First-principles data

Formula  Symmetry  Theory  Result
Sr3HgBr8  R-3m  r2SCAN+rVV10  mh* (ab plane) 3.9 m0; hole eff. mass (c direction) 1.3 m0
HfS2  R-3m  r2SCAN+rVV10  VB1–VB2 splitting 0.00 eV